Computed values

titanium rhodium silicide TiRh2Si (space group I4/mmm), (100)-oriented surface, 3.9 Å film by r²SCAN → density of states within about 0.2 eV of the Fermi level 0.850 states/eV per atom